a-HfO2 with 6.7 F/nm², reaction [C6H6N]H* + Ru(EtCp)2 → [C6H6N]Ru(EtCp)* + EtCpH (Ru(EtCp)2 = bis(ethylcyclopentadienyl)ruthenium) at a full inhibitor layer of aniline (bound by aniline → aniline*; 3.3 per nm²), less one molecule per cell,, 1.19 nm² periodic slab model; HSE06-D3(BJ)//r²SCAN+rVV10 (remark: not checked against measurements; one patch of a glass that a learned potential made; other bonds change too; the slab has a lower form); reaction energy (from the separated reactants to the adsorbed products) 1.30 eV; reaction energy (from the separated reactants to the separated products) 2.11 eV